{"formula": "KTcO(AsO4)", "sg": "C2/c", "xc": "HSE06", "magnetization M [Bohr magnetons per atom]": 0.00}
{"formula": "Si3O4F4", "sg": "#19", "xc": "r2SCAN", "ΔHf [eV/atom]": -3.18}